Computed values

one H2 molecule on free-standing monolayer 1H-MoS2 with two S vacancies, one in each face and as close as they can be | rev-vdW-DF2 on r2SCAN+rVV10 geometries (remark: r2SCAN+rVV10 missed its lab check on the few such cases measured; the gas bonds to the opening on its way, and may stay there; the molecule splits and forms again on the way; the molecule can also react with the sheet; partly strain, at r2SCAN+rVV10's lattice constant) | relative energy of the membrane-crossing TS (free gas + sheet = 0): 0.88 eV | permeation barrier from the physisorbed state: 0.95 eV
one He atom on free-standing monolayer 1H-WSe2 with two Se vacancies, one in each face and as close as they can be | rev-vdW-DF2 on r2SCAN+rVV10 geometries (remark: r2SCAN+rVV10 missed its lab check on the few such cases measured; bonds of the sheet break open; partly strain, at r2SCAN+rVV10's lattice constant) | relative energy of the membrane-crossing TS (free gas + sheet = 0): 4.11 eV | permeation barrier from the physisorbed state: 4.14 eV
single CH4 molecule on suspended graphene with a one-ring hexavacancy whose 6 edge carbons are substituted by oxygen | rev-vdW-DF2 on r2SCAN+rVV10 geometries (remark: r2SCAN+rVV10 missed its lab check on the few such cases measured; partly strain, at r2SCAN+rVV10's lattice constant) | relative energy of the membrane-crossing TS (free gas + sheet = 0): 0.83 eV | permeation barrier from the physisorbed state: 0.98 eV
one CH4 molecule on free-standing pristine hexagonal bilayer SiO2 | RPBE-D3(0) on r2SCAN+rVV10 geometries (remark: r2SCAN+rVV10 missed its lab check on the few such cases measured; partly strain, at r2SCAN+rVV10's lattice constant) | relative energy of the membrane-crossing TS (free gas + sheet = 0): 2.07 eV | permeation barrier from the physisorbed state: 2.20 eV | barrier E_b from the well in the pore to the highest-energy point of the transit: 1.59 eV
one He atom on free-standing graphene with a ten-atom hole (two fused rings) whose 8 rim atoms each carry one H | RPBE-D3(0) on r2SCAN+rVV10 geometries (remark: r2SCAN+rVV10 missed its lab check on the few such cases measured; partly strain, at r2SCAN+rVV10's lattice constant) | relative energy of the membrane-crossing TS (free gas + sheet = 0): 0.060 eV | permeation barrier from the physisorbed state: 0.097 eV
one H2S molecule on unsupported monolayer h-BN containing a four-vacancy cluster (one N site and its three first neighbors) with substitutional O at its 6 edge sites | RPBE-D3(0) on r2SCAN+rVV10 geometries (remark: r2SCAN+rVV10 missed its lab check on the few such cases measured; partly strain, at r2SCAN+rVV10's lattice constant) | relative energy of the membrane-crossing TS (free gas + sheet = 0): 2.36 eV | permeation barrier from the physisorbed state: 2.66 eV
one Ne atom on free-standing monolayer h-BN with a six-atom hole (one ring) whose 6 rim atoms each carry one H | HSE06-D3(BJ) on r2SCAN+rVV10 geometries (remark: r2SCAN+rVV10 missed its lab check on the few such cases measured; partly strain, at r2SCAN+rVV10's lattice constant) | relative energy of the membrane-crossing TS (free gas + sheet = 0): 0.84 eV | permeation barrier from the physisorbed state: 0.87 eV
single Ne atom on freestanding graphene with a pore formed by removing one C₆ ring and replacing the 6 edge atoms with N | rev-vdW-DF2 on r2SCAN+rVV10 geometries (remark: r2SCAN+rVV10 missed its lab check on the few such cases measured; partly strain, at r2SCAN+rVV10's lattice constant) | relative energy of the membrane-crossing TS (free gas + sheet = 0): 0.135 eV | permeation barrier from the physisorbed state: 0.184 eV